According to DFT-HSE06, monoclinic Cu2PdF8 (space group C2/m) has a calculated least direct gap of 2.99 eV.

At the DFT-HSE06 level, hexagonal Pr3WO6(BO3) (space group P63) (remark: 4f levels left out) shows a calculated least direct gap of 4.91 eV, a calculated band gap with spin-orbit coupling of 4.82 eV and a calculated least direct gap with spin-orbit coupling of 4.84 eV.

At the DFT-HSE06 level, orthorhombic Cs3VCl6·4H2O (space group Immm) shows a calculated least direct gap of 3.57 eV.

At the DFT-HSE06 level, trigonal NiCr5O9 (space group P-3) shows a calculated least direct gap of 1.80 eV.

At the DFT-HSE06 level, monoclinic PuS2I2 (space group C2/m) shows a calculated least direct gap of 1.36 eV.

According to DFT-HSE06, monoclinic HfP2S8 (space group C2/m) has a calculated least direct gap of 1.80 eV, a calculated band gap with spin-orbit coupling of 1.73 eV and a calculated least direct gap with spin-orbit coupling of 1.80 eV.

According to DFT-HSE06, KAgUSe3 (space group Cmcm) has a calculated least direct gap of 2.04 eV.

At the GW (G₀W₀@r²SCAN) level, monoclinic Cd2OS (space group Cm) shows a calculated least direct gap of 1.30 eV, a quasiparticle weight at valence top of 0.73, a quasiparticle weight at conduction bottom of 0.79, a calculated band gap with spin-orbit coupling of 1.30 eV and a calculated least direct gap with spin-orbit coupling of 1.30 eV.